First-principles data

non-crystalline Ga-Zn oxide of metal composition Ga:Zn = 2:1, O atom (bonded to 2 Ga and 1 Zn; 3.32 Å from the defect) at interstitial H (charge -1; as a hydroxyl; nearest metals Zn at 2.4 Å, Ga at 2.4 Å, Ga at 2.4 Å, Zn at 2.5 Å and Ga at 2.6 Å) by r²SCAN (remark: not checked against measurements; a learned potential made the glass; metals trap two of the electrons; includes a lasting rearrangement of the glass; without the cell's charged background, about 0.2 eV higher per unit of positive charge; with the core hole its sign may differ) → initial-state O 1s binding-energy shift (relative to its element's mean in the defect-free film) 0.10 eV, initial-state O 1s binding-energy shift (relative to the same atom without the defect) 0.40 eV
amorphous InGaZnO_x (In/Ga/Zn molar ratio 4/1/1), O atom (neighbours In at 2.07 Å (which has 5 O), In at 2.14 Å (4 O), In at 2.20 Å (6 O); 2.36 Å from the defect) at an O vacancy (charge +2; the missing O was bonded to 4 In; nearest metals In at 2.2 Å, In at 2.5 Å, In at 2.5 Å, In at 2.6 Å and In at 3.1 Å) by r²SCAN (remark: not checked against measurements; a learned potential made the glass; without the cell's charged background, about 0.2 eV higher per unit of positive charge; with the core hole its sign may differ) → initial-state O 1s binding-energy shift (relative to its element's mean in the defect-free film) 0.67 eV, initial-state O 1s binding-energy shift (relative to the same atom without the defect) 0.61 eV
amorphous InGaZnO_x (In/Ga/Zn molar ratio 1/1/2), O atom (bonded to 1 In, 1 Ga and 1 Zn; 3.00 Å from the defect) at an O vacancy (charge +2; the missing O was bonded to 1 In, 1 Ga and 1 Zn; nearest metals In at 2.2 Å, Ga at 2.3 Å, Zn at 2.4 Å, Zn at 3.2 Å and Zn at 3.3 Å) by r²SCAN (remark: not checked against measurements; a learned potential made the glass; without the cell's charged background, about 0.2 eV higher per unit of positive charge; with the core hole its sign may differ) → initial-state O 1s binding-energy shift (relative to its element's mean in the defect-free film) 0.41 eV, initial-state O 1s binding-energy shift (relative to the same atom without the defect) 0.68 eV
non-crystalline Ga-Zn oxide of metal composition Ga:Zn = 5:1, O atom (bonded to 3 Ga; 2.73 Å from the defect) at an O vacancy with one H 3.9 Å away (charge -1; as H on metal; the missing O was bonded to 2 Ga and 2 Zn; the metals nearest to the vacant site are Ga at 1.4 Å, Ga at 1.7 Å, Ga at 2.1 Å, Ga at 3.0 Å and Ga at 3.6 Å) by r²SCAN (remark: not checked against measurements; a learned potential made the glass; metals trap two of the electrons; without the cell's charged background, about 0.2 eV higher per unit of positive charge; with the core hole its sign may differ) → initial-state O 1s binding-energy shift (relative to its element's mean in the defect-free film) -0.10 eV, initial-state O 1s binding-energy shift (relative to the same atom without the defect) 0.10 eV